Calculated properties

IrGa<sub>4</sub>Al (I4/mcm)
functional: DFT (PBEsol)
DOS near E<sub>F</sub> (about ±0.4 eV): 0.372 states/eV per atom
G<sub>VRH</sub>: 33.37 GPa
aggregate Young's modulus Y (VRH): 90.95 GPa
C<sub>11</sub>: 163.1 GPa
C<sub>12</sub>: 59.88 GPa
C<sub>13</sub>: 84.43 GPa

ZrTi<sub>2</sub>Pt<sub>3</sub>Si<sub>3</sub> (P3m1), -2% (0001) biaxial strain
functional: hybrid DFT (HSE06)
strain perpendicular to the (0001) plane: 1.613 %

MgZn<sub>5</sub>S<sub>6</sub> (C222), uniaxial [001] strain of -2%
functional: DFT (PBEsol)
directional harmonic mean hole mass ⟨1/m<sub>h</sub>*⟩⁻¹: 0.435 m_0
median optical transition energy: 6.206 eV
E(ε) − E(0): 1.271 meV/atom
σ (uniaxial, tension positive): -0.959 GPa

YGa<sub>3</sub> (Pm-3m), -2% (001) biaxial strain
functional: DFT (r2SCAN)
crystallographic density D<sub>x</sub>: 6.674 g/cm^3
average distance from each atom to its closest neighbor: 2.942 Å
minimum distance from Ga to its nearest neighbors: 2.942 Å
maximum first-shell Ga–neighbour separation r<sub>max</sub>: 2.986 Å
strain perpendicular to the (001) plane: 0.954 %

Ag<sub>2</sub>InGaS<sub>4</sub> (P-3m1)
functional: DFT (PBEsol)
G<sub>VRH</sub>: 13.29 GPa
aggregate Young's modulus Y (VRH): 37.38 GPa
C<sub>11</sub>: 80.89 GPa
C<sub>12</sub>: 38.49 GPa
C<sub>13</sub>: 45.91 GPa

Mn<sub>2</sub>CrB<sub>6</sub> (P6/mmm)
functional: DFT (PBEsol)
crystallographic density D<sub>x</sub>: 5.680 g/cm^3
average distance from each atom to its closest neighbor: 1.889 Å
unit-cell edge length a: 5.159 Å
unit cell dimension c: 2.876 Å
average distance from the Mn site to its 12 nearest neighbors: 2.240 Å

Pb2MnNSb (P4/mmm)
functional: DFT (PBEsol)
remark: not the ground state
DOS near E<sub>F</sub> (about ±0.2 eV): 0.639 states/eV per atom
spin polarization ratio near the Fermi energy: -8.23 %
largest atomic spin magnetic moment: 3.434 μB

CsSiS<sub>3</sub> (P-1)
functional: SCAN+rVV10
calculated smallest direct gap: 2.836 eV

ZrTiVN<sub>4</sub> (Cmc2<sub>1</sub>)
functional: TM
remark: doubtful: it includes the strain energy of another functional's geometry
E<sub>f</sub>: -1.40 eV per atom

Bi<sub>4</sub>O<sub>3</sub>Te<sub>3</sub> (R3m)
functional: rev-vdW-DF2
directional harmonic mean hole mass ⟨1/m<sub>h</sub>*⟩⁻¹: 0.190 m_0

MnFe5Cd4 (P4/mmm), on the lattice of MnFe5Ga4
functional: HSE12
DOS near E<sub>F</sub> (about ±0.2 eV): 0.275 states/eV per atom
spin polarization ratio near the Fermi energy: -26.52 %
largest atomic spin magnetic moment: 3.072 μB

TiNb<sub>2</sub>Ga<sub>3</sub> (Cmmm), at the lattice parameters of TiV<sub>2</sub>Ga<sub>3</sub>
functional: DFT (r2SCAN)
DOS near E<sub>F</sub> (about ±0.2 eV): 0.331 states/eV per atom
G<sub>VRH</sub>: 84.62 GPa
aggregate Young's modulus Y (VRH): 226.8 GPa
Poisson's ratio (Voigt–Reuss–Hill average): 0.340
polycrystalline longitudinal elastic wave velocity v<sub>l</sub>: 6.370 km s⁻¹
v<sub>t</sub> (polycrystal): 3.137 km s⁻¹